Calculated properties

crystal  space group  theory  magnetization M [μB per atom]
cubic HfV4W  F-43m  r2SCAN  0.05
tetragonal MnPo4SnTl2  I-42m  r²SCAN+rVV10  0.00
orthorhombic Cl8Cs3W  Cmc21  r²SCAN+U+rVV10  0.08
monoclinic Cl8Cs2Mn3  C2/m  r²SCAN+U+rVV10  0.00
monoclinic CeO3V  P21/c  r²SCAN+U  0.20
monoclinic Ag2Na2PaTe4  C2/m  r²SCAN+rVV10  0.00
tetragonal FeHf3Mn2  P4/mmm  r2SCAN  0.00
monoclinic CoFr3O3  P21/m  r²SCAN+U+rVV10  0.00
tetragonal Gd2MgO2Se2  P42/nmc  r2SCAN  0.00
tetragonal GaHf4Pd  P4/mcc  r2SCAN  0.00
CsRb3Os2O8  P-3m1  r2SCAN  0.00
monoclinic GdNiO2  C2/m  r²SCAN+U  0.00